Calculated properties

According to DFT-PBEsol, a (11-20) film of PdAuSnSb (about 8 Å thick, with Si for the outermost Sn) has a work function φ of 4.64 eV.
At the DFT-HSE06 level, Pb₅SnS₄Se₂ [P-3m1] shows a theoretical band-gap energy of 0.61 eV.